Simulation summary

Within PBEsol, HfZrN<sub>2</sub>(11-20) surface in No. 187 (film thickness 9.4 Å) is found to have a mean distance to the nearest neighbour of 2.170 Å, a distance between the film's outermost nuclei of 7.857 Å and a shortest distance between two atoms of 2.065 Å.
Mn<sub>Ti</sub> in Heusler TiRu<sub>2</sub>Al in No. 225 (site fraction 1/8) was studied in PBEsol, where its net spin moment of the cell equals 2.038 μB and its largest spin moment on one atom equals 2.417 μB.
The (100) surface of Sc2InN3 in C2/m (4.7 Å film) was studied in PET-OMat-S (machine-learned potential), where its surface energy equals 2.2 J/m2.
Neutral O<sub>i</sub> in Hf<sub>2</sub>CSn MAX phase (vs. pure elements, 32 atoms/cell) was studied in PBE (remark: doubtful), where its formation energy equals -2.3 eV.
Within PBE, Al<sub>6</sub>As<sub>3</sub>SbP<sub>2</sub>(010) surface in No. 8 (film thickness 18.1 Å) (remark: doubtful: it includes the strain energy of another functional's geometry) is found to have a surface energy of 0.9 J/m2.
The (001) surface of MoCo2B4 in Immm (6.2 Å film) was studied in MACE-MPA-0 (machine-learned potential), where its surface energy equals 2.5 J/m2.
ThCr2Si2-type CeIr<sub>2</sub>Si<sub>2</sub> was studied in PBE (remark: doubtful), where its density of states within about 0.2 eV of the Fermi level equals 1.159 states/eV per atom.
Within r²SCAN+D3(BJ), In<sub>Zn</sub> (site 2 of 2) in 4H-ZnS (25% In-doped) (remark: doubtful: the moment doesn't fit the electron count, so bands are partly filled on this k-mesh) is found to have a net spin moment of the cell of 0.841 μB and a largest spin moment on one atom of 0.152 μB.
O<sub>N</sub> in HfN in No. 216 (site fraction 1/16) was studied in PBEsol, where its density of states within about 0.4 eV of the Fermi level equals 0.341 states/eV per atom.
Within PBEsol, La<sub>2</sub>IrAgSb<sub>2</sub> in No. 160 is found to have a calculated band gap of 0.0 eV.
LiBeAs in No. 129 was studied in mBJ, where its calculated widest gap near the Fermi level equals 1.595 eV and its calculated gap between filled and empty levels equals 1.595 eV.
Within PBEsol, RbTiPBr2 in P-6m2 is found to have a density of states within about 0.2 eV of the Fermi level of 0.264 states/eV per atom, a shear modulus (Hill average) of 8.59 GPa, a Young's modulus (Hill average) of 24.05 GPa, an elastic constant C11 of 51.31 GPa, an elastic constant C12 of 49.69 GPa and an elastic constant C13 of 18.41 GPa.
Neutral V<sub>O</sub> in Sc<sub>2</sub>CO in No. 166 (vs. pure elements, 28 atoms/cell) was studied in PBEsol, where its formation energy equals 6.5 eV.
WMo<sub>2</sub>Si<sub>6</sub>(001) surface in No. 21 (film thickness 19.7 Å) was studied in PBEsol, where its work function equals 4.2 eV.
YSc in No. 187 was studied in PBEsol, where its volume equals 27 Å³/atom.
Neutral V<sub>N</sub> (next to 4 In and 2 Y) in Y<sub>2</sub>InN<sub>3</sub> in No. 139 (vs. pure elements, 30 atoms/cell) was studied in PBEsol, where its formation energy equals 1.6 eV.